SiTi2 (space group I4/mcm, no. 140)
functional: PBEsol
density of states within about 0.2 eV of the Fermi level: 0.510 states/eV per atom